Calculated properties

Ru(EtCp)2/O3/H2 thermal ALD process for Ru on Ru(10-15), doses: 10 Pa for 2 s then 100 Pa for 10 s then 100 Pa for 10 s, with 5 s purges by a mean-field microkinetic model on optB88-vdW//rev-vdW-DF2 (worse than guessing on published processes) (remark: this model missed its lab check; every site acts as a step edge in the model; the precursor already loosens a ligand as it lands; the model has no sink for the precursor's carbon, so any that stays limits growth; no growth of Ru; that may be false, as this functional puts deposition too far uphill) → net per-cycle Ru growth at 100 °C 0.00 atoms/nm²
the gas-phase dissociation MoO2(acac)⁺ → MoO(acac) + O⁺, acac: acetylacetonato by ωB97M-V//ωB97X-D3(BJ) (remark: not checked against measurements; a ground state's spin is unsure) → dissociation energy D_0 12.90 eV